At the EV93 level, ZnSe (space group C222) shows a median optical excitation energy of 4.844 eV.

At the DFT-r2SCAN level, Bi$_{2}$GeO$_{5}$ (space group Cmc2$_{1}$) shows a median optical excitation energy of 7.261 eV.